According to MACE-MPA-0 (machine-learned potential), Ti₂Nb₄Ni₉ (#8) has a formation energy per atom of -0.20 eV per atom.
At the HSE06 level, Sr₃VN₃ (#63) shows a formation energy per atom of -1.00 eV per atom.
According to GGA-PBEsol, Y₃In₅ (#65) has a formation energy per atom of -0.51 eV per atom.
At the r2SCAN+D3(BJ) level, CaAl2P2 (P63/mmc) shows a formation energy per atom of -0.88 eV per atom.
According to AM05, Ca₂AgBiSe₄ (#10) has a formation energy per atom of -1.10 eV per atom.
At the r²SCAN level, NbCo3Ge2 (P63/mmc) shows a formation energy per atom of -0.23 eV per atom.
At the SevenNet-l3i5 (machine-learned potential) level, UCoGa (#189) shows a formation energy per atom of -0.33 eV per atom.
In experiments on ZnTe (zincblende, F-43m), the formation enthalpy is -119.2 kJ/mol (298 K). According to AM05, rock-salt ZnTe (#225) has a formation energy per atom of -0.09 eV per atom.
According to r²SCAN, BaPd₃O₄ (#65) has a formation energy per atom of -1.05 eV per atom.
At the HSE06 level, LuAuPd₄ (#216) shows a formation energy per atom of -0.67 eV per atom.
At the HSE06 level, SrNi2Ga2 (I4/mmm) (remark: doubtful: it relaxed to a cell whose proportions differ from the given one's by over 8%) shows a formation energy per atom of -0.38 eV per atom.
According to RPA@r2SCAN, HfNbCGe (#164) has a formation energy per atom of -0.74 eV per atom.
At the GGA-PBEsol level, CsMnVCl6 (P312) shows a formation energy per atom of -1.41 eV per atom.
According to vdW-DF-cx, Zr5S4Se6 (P3m1) (remark: doubtful: it includes the strain energy of another functional's geometry) has a formation energy per atom of -1.58 eV per atom.
According to GGA-PBEsol, NbTaW₄CN₅ (#6) has a formation energy per atom of -0.66 eV per atom.
According to HSE06, TlBiF₆ (#148) (remark: doubtful: it includes the strain energy of another functional's geometry) has a formation energy per atom of -1.95 eV per atom.
According to mBEEF, NaLiNb₂S₄ (#164) has a formation energy per atom of -1.37 eV per atom.
At the mBEEF level, Cd3Mg2Se5 (Imm2) (remark: doubtful: it includes the strain energy of another functional's geometry) shows a formation energy per atom of -0.98 eV per atom.
According to RPA@r2SCAN, NbWMo₂ (#225) has a formation energy per atom of -0.11 eV per atom.
According to PET-OMAD-S (machine-learned potential), Ga₂Al₄N₃As₃ (#156) has a formation energy per atom of -0.40 eV per atom.
At the r²SCAN level, ScCd3AlO6 (R3m) (remark: doubtful: it includes the strain energy of another functional's geometry) shows a formation energy per atom of -2.20 eV per atom.
According to LDA, WNi₇ (#187) (remark: doubtful: it includes the strain energy of another functional's geometry) has a formation energy per atom of -0.05 eV per atom.
According to TM, LaIrSn2 (Cmcm) (remark: doubtful: it includes the strain energy of another functional's geometry) has a formation energy per atom of -0.76 eV per atom.
At the r²SCAN level, HgBe₃S₃Te (#160) shows a formation energy per atom of -0.78 eV per atom.
At the GGA-PBEsol level, TaRhCo₂ (#123) shows a formation energy per atom of -0.37 eV per atom.
According to r2SCAN+rVV10, Zr2RhNiCu2In2 (P-4m2) has a formation energy per atom of -0.45 eV per atom.
According to r²SCAN, PbHg₄S₃Se₂ (#12) (remark: doubtful) has a formation energy per atom of -0.20 eV per atom.
According to LDA, Sb₄SSe₃Te₂ (#160) (remark: doubtful: it includes the strain energy of another functional's geometry) has a formation energy per atom of -0.22 eV per atom.
At the MS0 level, Pd2Si3 (P63/mmc) shows a formation energy per atom of -0.21 eV per atom.
At the SCAN+rVV10 level, PbMgPF (#129) shows a formation energy per atom of -1.17 eV per atom.
According to r2SCAN+rVV10, Sn2ZrS4Te2 (P-3m1) has a formation energy per atom of -0.78 eV per atom.
At the r²SCAN level, CoNiSn (#189) shows a formation energy per atom of 0.27 eV per atom.